* P2Pb2Se6 (P21/c, no. 14): r2SCAN+rVV10 mean atomic volume 26 Å^3/atom
* Ag18Bi5RhSe18 (P1): r2SCAN+rVV10 formation energy per atom -0.2 eV atom⁻¹
* Ba3In2O16P4 (P21/c, no. 14), (110) surface plane: r²SCAN (remark: may be polar) surface energy 0.8 J/m^2
* Nd2ZnSi3 (P6/mmm): r²SCAN shear modulus G 66 GPa, Young's modulus 159 GPa
* barium ruthenium antimonide (BaRu2Sb2) (I4/mmm, no. 139), (100) surface plane: RPBE DFT-RPBE adsorption energy E_ads of H -0.75 eV
* lithium vanadium arsenide (Li7VAs4) (P42/nmc, no. 137): HSE06 computed minimum vertical gap between the valence and conduction bands 1.17 eV, computed band gap with SOC 1.17 eV
* rubidium lithium tin fluoride (RbLiSnF6) (P-31c, no. 163): r2SCAN+rVV10 K0 31 GPa
* FeNi15O32Si8 (C2/m, no. 12): r2SCAN+U formation energy per atom -2.1 eV atom⁻¹
* intermetallic Co3Pt7 (C2/m, no. 12): r²SCAN elongation of the crystal's equilibrium form 1.009, particle flatness (Wulff model) 1, Wulff-shape surface energy Σγ_hkl A_hkl/ΣA_hkl 1.80 J/m^2, formation energy at a particle size of 5 nm 0.089 eV atom⁻¹, Wulff shape sphericity Ψ 0.91
* manganese zinc nitride (Mn2ZnN) (Cmcm, no. 63), (001) surface plane: r²SCAN energy of hydrogen adsorption with the regularized-restored SCAN (r²SCAN) functional -0.31 eV, energy of nitrogen adsorption with the regularized-restored SCAN (r²SCAN) functional -1.01 eV, r2SCAN adsorption energy of H relative to that of N 0.71 eV
* brannerite-type O6ThTi2: HSE06 computed minimum vertical gap between the valence and conduction bands 4.94 eV, computed band gap with SOC 4.61 eV
* Cs2Sn3I8 (C2/m): HSE06 computed band gap 2.9 eV